In5SbP2S3 [Pmm2] was studied in r2SCAN, where its lowest photon energy hν with α ≥ 10 μm⁻¹ equals 2.456 eV, its reflectivity R(λ = 589 nm) equals 28.02 %, its refractive index at a wavelength of 589 nm equals 3.217, its imaginary part of the refractive index at 589 nm equals 0.306, its refractive index at a wavelength of 193 nm equals 1.514 and its imaginary part of the refractive index at 193 nm equals 2.093.